## Ag1 Ge1 In1 S4 in #82
DFT-r2SCAN results
mean electronic relative permittivity: 5.651
long-wavelength refractive index (mean over directions): 2.377

## rhombohedral SrReF$_{6}$ in R$\bar{3}$, #148
r²SCAN+rVV10 results
largest spin moment on one atom: 2.578 μB